Computed values

Compound & Symmetry & observed & Functional & Enthalpy of formation [eV/atom] \\
\hline
tetragonal SrC2 & I4/mmm & formation enthalpy = -84.5 kJ/mol, or -0.292 eV/atom (tetragonal, 298 K) & MS2 & -0.02 \\